W-site-doped 2H-WSe2 (P63/mmc) with an atomic ratio Ru/(W + Ru) of 4.17% (6.7×10²⁰ cm⁻³), layered bulk, q = 0 dopants in a periodic supercell, cell fixed at the host r2SCAN+rVV10 lattice, dopant site mm2, spin-orbit coupling not included by LAK on r2SCAN+rVV10 geometries (remark: not checked against measurements; another form is close in energy, and other methods may prefer it) -> computed mean energy of the second-lowest impurity band in the gap above the valence band edge 1.17 eV, computed E − EV at the bottom of the second-lowest in-gap impurity band 1.03 eV, computed upper edge of the second-lowest in-gap impurity band relative to the VBM 1.25 eV, fractional occupancy of the second-lowest impurity band within the band gap 0.0 %, share on Ru of the second-lowest impurity band in the gap 25 %, Ru neighbor projection of the second-lowest in-gap impurity band 13 %
cubic In2O3 (space group Ia-3) in which I replaces 2.08% of the O atoms (9.5×10²⁰ cm⁻³), regularly spaced neutral dopants, constrained to the pristine r2SCAN cell, no SO coupling by TASK on r2SCAN geometries (remark: not checked against measurements) -> computed mean energy of the second-lowest impurity band in the gap above the valence band edge 0.63 eV, computed E − EV at the bottom of the second-lowest in-gap impurity band 0.61 eV, computed upper edge of the second-lowest in-gap impurity band relative to the VBM 0.65 eV, fractional occupancy of the second-lowest impurity band within the band gap 100 %, share on I of the second-lowest impurity band in the gap 23 %, I neighbor projection of the second-lowest in-gap impurity band 4 %
4H-SiC (P63mc) with a substitutional Tl concentration of 3.0×10²¹/cm³ (6.25% of C lattice sites), periodic neutral impurity centers of 3m symmetry, hexagonal site with a first shell of 4 Si, pristine r2SCAN lattice vectors, non-SOC calculation by r²SCAN (remark: not checked against measurements; the structure may be peculiar to so small a cell; another form is close in energy, and other methods may prefer it) -> computed mean energy of the second-lowest impurity band in the gap above the valence band edge 1.75 eV, computed E − EV at the bottom of the second-lowest in-gap impurity band 1.36 eV, computed upper edge of the second-lowest in-gap impurity band relative to the VBM 2.03 eV, fractional occupancy of the second-lowest impurity band within the band gap 100 %, share on Tl of the second-lowest impurity band in the gap 31 %, Tl neighbor projection of the second-lowest in-gap impurity band 25 %
SnO2 (P42/mnm) with Se on 1.04% of the O sites (5.7×10²⁰ cm⁻³), periodic array of neutral dopants, at the undoped r2SCAN lattice, site symmetry m, no spin-orbit coupling by LAK on r2SCAN geometries (remark: not checked against measurements; another form is close in energy, and other methods may prefer it) -> computed mean energy of the second-lowest impurity band in the gap above the valence band edge 0.63 eV, computed E − EV at the bottom of the second-lowest in-gap impurity band 0.63 eV, computed upper edge of the second-lowest in-gap impurity band relative to the VBM 0.65 eV, fractional occupancy of the second-lowest impurity band within the band gap 100 %, share on Se of the second-lowest impurity band in the gap 46 %, Se neighbor projection of the second-lowest in-gap impurity band 5 %
3C-SiC (F-43m) with Pb on 3.12% of the C sites (1.5×10²¹ cm⁻³), periodic array of neutral dopants, at the undoped r2SCAN lattice, no spin-orbit coupling by r²SCAN (remark: not checked against measurements; the valence band edge is ill-defined) -> computed mean energy of the second-lowest impurity band in the gap above the valence band edge 0.99 eV, computed E − EV at the bottom of the second-lowest in-gap impurity band 0.85 eV, computed upper edge of the second-lowest in-gap impurity band relative to the VBM 1.21 eV, fractional occupancy of the second-lowest impurity band within the band gap 100 %, share on Pb of the second-lowest impurity band in the gap 31 %, Pb neighbor projection of the second-lowest in-gap impurity band 20 %